DFT results

| formula | system | method | remark | Al incorporation energy with corundum as the source and monoclinic ZrO2 as the sink [eV per Al] |
|---|---|---|---|---|
| free-standing ZrO2 slab (parent phase: monoclinic P21/c, orientation: (-111), cation layers: 6) | 2×1 cell, bare, doped with 2 Al for Zr and 1 O vacancy per 89 Å² cell, dopants in the second cation layer | one-shot HSE06 on r²SCAN+rVV10 orbitals and geometries | not checked against measurements | 1.355 |